Simulation summary

Formula & Space group & Functional & Bulk elastic modulus [GPa] \\
\hline
Ba3PbN & P63/mmc & r²SCAN & 23 \\
monoclinic HfSi$_2$O$_6$ & C2/c & r²SCAN & 106 \\
trigonal Sc$_3$PdCu$_8$ & P3m1 & r²SCAN & 128 \\
zircon-type tantalum borate & - & r2SCAN+rVV10 & 306 \\